Computed values

* aqueous [Bi(C6H4O2)(H2O)3]⁺, roughly square pyramidal, singlet, ligand bound by 2 phenolic O; ligand, in any protonation state: catecholate: ωB97M-V/SMD//B3LYP-D4 with no outer waters lowest Wiberg bond order from Bi to the ligand's phenolic O 0.57, highest Wiberg bond order from Bi to the ligand's phenolic O 0.62, lowest Wiberg index between bismuth and an aqua ligand 0.20, maximum Bi–OH₂ Wiberg bond index 0.25